Computed values

| compound | space group | case | method | remark | formation energy [eV] |
|---|---|---|---|---|---|
| CsBr | I4/mmm | neutral point defect H$_{\mathrm{i}}$, biaxially strained by -1.5% in the (001) plane, supercell of 32 atoms, bromine-rich | MACE-MPA-0+D3(BJ) (machine-learned potential) | - | 1.5 |
| SnGeSi$_{6}$ | P$\bar{4}$2m | neutral point defect Sn$_{\mathrm{Ge}}$, 32-atom cell, chemical potentials of the pure elements | LAK | doubtful: it includes the strain energy of another functional's geometry | 0.6 |
| Li$_{2}$VAlO$_{4}$ | Pmmn | neutral point defect Li$_{\mathrm{V}}$, 32-atom cell, chemical potentials of the pure elements | WC | doubtful: it includes the strain energy of another functional's geometry | -1.8 |
| CoSb$_{3}$ | Im$\bar{3}$ | neutral point defect Va$_{\mathrm{Co}}$, supercell of 32 atoms, under antimony-rich conditions | AM05 | doubtful: it includes the strain energy of another functional's geometry | 1.3 |
| TiZrN$_{2}$ | P4/mmm | neutral point defect Va$_{\mathrm{Ti}}$, 32-atom cell, chemical potentials of the pure elements | PBEsol | - | 3.2 |
| BiSb$_{3}$Se$_{3}$Te$_{3}$ | Pm | neutral point defect Se$_{\mathrm{Te}}$ (next to 2 Bi and 1 Sb), 40-atom cell, chemical potentials of the pure elements | revPBE+D3(BJ) | doubtful: it includes the strain energy of another functional's geometry | -0.2 |
| GaAlNAs | R3m | neutral point defect Va$_{\mathrm{Ga}}$, 28-atom cell, chemical potentials of the pure elements | LDA | doubtful: it includes the strain energy of another functional's geometry | 1.4 |
| TaSi2 | Fddd | neutral B interstitial, 36-atom cell, Ta-rich | PET-OMAD-S (machine-learned potential) | - | 2.4 |
| Ti$_{2}$ZrS$_{6}$ | P$\bar{3}$m1 | neutral point defect Va$_{\mathrm{S}}$ (site 1 of 3), 36-atom cell, chemical potentials of the pure elements | PBE+D3(BJ) | - | 3.4 |
| InGaS3 | R3c | neutral Ga-on-In antisite, 40-atom cell, from the pure elements | r2SCAN | - | 0.4 |
| Na$_{6}$AuCuO$_{4}$ | Cmmm | neutral point defect Va$_{\mathrm{Cu}}$, 48-atom cell, chemical potentials of the pure elements | RPBE | doubtful: it includes the strain energy of another functional's geometry | 2.3 |
| HfZrN2O | Cm | neutral N vacancy (site 4 of 6), 30-atom cell, from the pure elements | SevenNet-0 (machine-learned potential) | - | 3.7 |
| TiHfCN | P4/mmm | neutral N-on-C antisite, under -1% of biaxial strain in the (001) plane (on the ordered crystal's own axes), 32-atom cell, from the pure elements | PET-OMAD-S (machine-learned potential) | - | -1.9 |
| WMoSe2Te2 | P3m1 | neutral Se-on-W antisite (next to 6 Se), 48-atom cell, from the pure elements | r2SCAN | doubtful: it includes the strain energy of another functional's geometry | 4.3 |
| CoNiSi4 | R-3m | neutral Co vacancy, 24-atom cell, from the pure elements | PBE | doubtful: it includes the strain energy of another functional's geometry | 2.6 |
| MoReS$_{2}$Te$_{2}$ | Imm2 | neutral point defect Re$_{\mathrm{i}}$, 24-atom cell, chemical potentials of the pure elements | PET-OMAD-S (machine-learned potential) | - | 3.5 |
| Ga2NAs | P3m1 | neutral As vacancy, 36-atom cell, from the pure elements | r2SCAN | doubtful: it includes the strain energy of another functional's geometry | 1.2 |
| ZrO$_{2}$ | P4$_{2}$/nmc | neutral point defect Va$_{\mathrm{Zr}}$, supercell of 24 atoms, under zirconium-rich conditions | LAK | doubtful: it includes the strain energy of another functional's geometry | 16.7 |
| rutile MgF2 | P42/mnm | neutral F interstitial, under -2.4% of biaxial strain in the (001) plane, 24-atom cell, Mg-rich | MACE-MPA-0 (machine-learned potential) | - | 7.0 |
| ZrTiSi$_{4}$ | Amm2 | neutral point defect Va$_{\mathrm{Ti}}$, 30-atom cell, chemical potentials of the pure elements | r2SCAN | - | 3.0 |
| Ge$_{3}$Si | R$\bar{3}$m | neutral point defect Ge$_{\mathrm{i}}$, supercell of 32 atoms, under silicon-rich conditions | SevenNet-l3i5 (machine-learned potential) | - | 2.6 |
| TiSiC$_{2}$ | P3m1 | neutral point defect Va$_{\mathrm{C}}$ (next to 3 Si and 1 Ti), 36-atom cell, chemical potentials of the pure elements | LDA | doubtful: it includes the strain energy of another functional's geometry | 2.5 |
| LiAlO2 | P41212 | neutral Al vacancy, 32-atom cell, from the pure elements | PBE | doubtful: it includes the strain energy of another functional's geometry | 12.5 |
| 2H-MoSe2 | P63/mmc | neutral Mo interstitial, 24-atom cell, Se-rich | rev-vdW-DF2 | - | 5.1 |